At the DFT-LDA level, a P dopant on a Se site (P_Se) in cubic cadmium selenide (F-43m) (on 1 of 16 sublattice sites) shows a lattice parameter a of 5.979 Å, a doped-site bond distance d_avg, averaged over the 4 nearest neighbours of 2.448 Å and a relative change in volume per atom of -0.928 %.
At the DFT (PBEsol) level, a film with its surfaces parallel to the (010) planes of Zn₂MgO₃ (~15 Å slab cut parallel to {110} of the cubic parent structure, with Cd occupying the outermost Zn sites) shows an ionization potential of 5.39 eV.
According to DFT (PBE), the (110) surface of AlN (Fm-3m) (5.7 Å film) has an ionization potential of 4.52 eV. When AlN (P63mc) is measured, the ionisation energy is 9.5 eV (air-exposed epitaxial film, unchanged after sputter and anneal, synchrotron ARUPS).
At the r2SCAN meta-GGA level, a neutral Ge-site vacancy (V_Ge) (site 2 of 6) in SnSi₅Ge₆ (P3m1) (48-atom host supercell) shows a maximum host-atom displacement of 2.329 Å.
At the vdW-DF-C09 level, ScYB₄ (Pmmm) shows a calculated band gap of 0.00 eV.
At the WC level, Sb substituting for W in WMoN2 (P63/mmc) (1 in 8) shows an electronic DOS in a window of about ±0.4 eV centered on the Fermi energy of 0.406 states/eV per atom.
According to PBE+D3(BJ), GeSiP2 (Cm) has a lattice parameter a of 14.75 Å, a cell length b of 3.589 Å, a c of 8.970 Å, a crystal density of 3.471 g/cm^3, an average nearest-neighbor distance of 2.305 Å and an angle between the a and c axes of the conventional cell of 100.6 °.
According to DFT (PBE), a free-standing 2D crystal of MoW₂S₃Se₃ (Cm) (1-layer slab) (remark: doubtful: it includes the strain energy of another functional's geometry) has a formation enthalpy of -0.72 eV atom⁻¹.
According to DFT-LDA, Ge3Sb2SeS2Te3 (Cm) (remark: doubtful: it includes the strain energy of another functional's geometry) has a mixing energy relative to Ge₃Sb₂Se₃Te₃ and Ge₃Sb₂S₃Te₃ in the Cm structure of -0.312 meV atom⁻¹.
According to DFT (PBEsol), the (010) surface plane of NiPdSi₂ (Pmc2₁) (5.9 Å thick) has an electronic DOS in a window of about ±0.2 eV centered on the Fermi energy of 0.570 states/eV per atom.
At the DFT (PBE) level, a neutral In-on-P antisite defect (In_P) in Ga₂AlIn₃P₃As₃ (P31m) (36-atom supercell, elemental reference states) shows a ΔEf of 2.29 eV.
At the DFT-LDA level, the (11-20) surface of Cu3Zn (R-3m) (6.4 Å film) shows a specific surface energy of 1.85 J m⁻².
At the PBE+D3(BJ) level, a free-standing 2D crystal of gallium selenide (P-6m2) (4 layers thick) shows an average nearest-neighbor distance of 2.461 Å, a distance between the outermost atomic planes of 28.60 Å and an average interlayer spacing of 7.930 Å.
At the DFT (PBEsol) level, ordered Sn₀.₁₂₅Si₀.₈₇₅ (R3) shows an average volume per atom of 19.3 Å3/atom.
According to DFT (PBE), the (11-20) surface plane of ordered AlP₀.₅As₀.₅ (R3m) (6.0 Å thick) has an average nearest-neighbor distance of 2.394 Å, a separation of the film's two opposite outermost atomic planes of 4.545 Å and a minimum atomic pair distance r_min of 2.333 Å.
According to MACE-MPA-0 (machine-learned potential), beta-tin nitride has a lowest ω_opt(Γ) (< 0 if imaginary) of -47.59 cm⁻¹.
According to PBE0@PBE, HfSiO4 (F-43m) has a calculated maximum bandgap in the neighbourhood of the Fermi energy of 7.175 eV and a calculated gap between the highest occupied and lowest unoccupied levels of 7.175 eV. Experimentally, HfSiO4 (amorphous) has a band gap of 6.0 eV.
At the DFT (PBE) level, the (100) surface of D022 ZrAl3 (I4/mmm) (7.9 Å film) shows an electronic DOS in a window of about ±0.2 eV centered on the Fermi energy of 0.682 states/eV per atom.
At the PET-OMAD-S+D3(BJ) (machine-learned potential) level, WMo2S3Se3 (Cm) shows a lowest ω_opt(Γ) (< 0 if imaginary) of 99.08 cm⁻¹.
At the HSE06@PBE level, the (001) surface plane of anatase hafnium oxide (13.1 Å thick) shows an ionization potential of 7.12 eV.
At the GFN1-xTB (tight binding) level, Ga₄In₂P₅As (Pm) shows a bulk elastic modulus of 70 GPa.
At the DFT (PBE) level, the (100) surface of Pd2GeSi (P21) (9.9 Å film) shows a calculated band gap of 0.00 eV.
According to DFT (PBE), a free-standing 2D crystal of Cu₄S₃O (remark: doubtful: it includes the strain energy of another functional's geometry) has a ΔE_mix vs. isostructural 2D CuO and 2D CuS of 45.26 meV atom⁻¹.
At the SevenNet-0 (machine-learned potential) level, ordered Si₁.₂₅Ge₁.₇₅N₄ (P1) shows a bulk elastic modulus of 176 GPa.
At the DFT (PBE) level, the (010) surface plane of nickel monophosphide (Pbca) (3.4 Å thick) shows a workfunction of 5.22 eV.
At the r2SCAN meta-GGA level, the (11-20) surface plane of 1H-AlCaSi (10.5 Å thick) shows an electronic DOS in a window of about ±0.2 eV centered on the Fermi energy of 0.418 states/eV per atom.
According to HSE06 hybrid DFT, a sheet of PbSnS3 (remark: doubtful) has an ionization potential of 6.92 eV.
At the DFT (PBE) level, ZrOTe (P2₁3) shows a formation enthalpy of -1.95 eV atom⁻¹.
According to SevenNet-l3i5+D3(BJ) (machine-learned potential), a neutral Si-site vacancy (V_Si) in zirconium silicate (Imm2) (36-atom supercell, elemental reference states) has a ΔEf of 13.09 eV.
According to rev-vdW-DF2, a free-standing 2D crystal of W₂NbS₄Se₂ (Cm) (1-layer slab) has an electronic DOS in a window of about ±0.2 eV centered on the Fermi energy of 0.406 states/eV per atom.
At the DFT (PBEsol) level, the (100) surface plane of SnFeMn₂ (Ama2) (4.2 Å thick) shows a workfunction of 4.50 eV.
At the HSE06@PBE level, the (0001) surface plane of α-quartz germanium dioxide (P3₁21) (9.6 Å thick) shows an electron affinity of 4.53 eV.